First-principles data

formula  symmetry  functional  formation energy [eV per atom]
Eu(BF4)Cl  Pmn21  r2SCAN  -3.29
NiPdPtIn  F-43m  r2SCAN  -0.31
Rb₂Ag₂F₅  #123  r2SCAN  -2.03
Sc₆Sn₂Si  #189  r2SCAN  -0.68
Ca₂Pt₂Ge  #15  r2SCAN  -1.03
V₅Rh₄Pd  #123  r2SCAN  -0.37
CsBa2PuO6  P21/c  r²SCAN+U  -2.71
LaPbH  #63  r2SCAN  -0.73
Sr₂AuGe₂Si  #69  r2SCAN  -0.71
Ni₃RuPt₁₂  #123  r2SCAN  -0.06
Pd12SnBi3  P4/mmm  r2SCAN  -0.28
ZnTiSb(PO₄)₃  #161  r2SCAN  -2.28